Simulation summary

Formula & Symmetry & Case & Method & Remark & Surface energy [J/m2] \\
\hline
Al3Rh2Ti(110) surface & P4/mmm, #123 & slab thickness = 6.2 Å & DFT-r2SCAN & - & 1.99 \\
Cu3SbTe4(110) surface & Pmn2_1, #31 & slab thickness = 11.1 Å & BEEF-vdW & doubtful: it includes the strain energy of another functional's geometry & 0.27 \\
Hf2MgS4(001) surface & C2/m, #12 & slab thickness = 16.4 Å & DFT-r2SCAN & - & 1.69 \\
Al3CuSc2YGe2(010) surface & Amm2, #38 & slab thickness = 17.7 Å & DFT-PBEsol & - & 1.33 \\
InCdPSe(11-20) surface & R3m, #160 & slab thickness = 8.4 Å & MACE-MPA-0 (machine-learned potential) & - & 0.38 \\
Sc3SiSe2(010) surface & Immm, #71 & slab thickness = 10.8 Å & DFT-PBEsol & - & 0.69 \\
V2NiS4(001) surface & C2/m, #12 & slab thickness = 15.6 Å & HSEsol & doubtful: it includes the strain energy of another functional's geometry & 2.05 \\
Cu3Pt4W(100) surface & I4/mmm, #139 & slab thickness = 7.8 Å & DFT-PBEsol & - & 2.39 \\
GaRh2BaAs(100) surface & I4mm, #107 & slab thickness = 4.2 Å & DFT (LDA) & doubtful: it includes the strain energy of another functional's geometry & 1.39 \\
La2MgCa(110) surface & P4mm, #99 & slab thickness = 10.4 Å & DFT-HSE06 & doubtful: it includes the strain energy of another functional's geometry & 0.65 \\
Os2B3(10-10) surface & P6_3/mmc, #194 & slab thickness = 7.6 Å & DFT-HSE06 & doubtful: it includes the strain energy of another functional's geometry & 2.92 \\
NiRb2Br5(100) surface & I4mm, #107 & slab thickness = 18.6 Å & DFT-HSE06 & - & 0.10 \\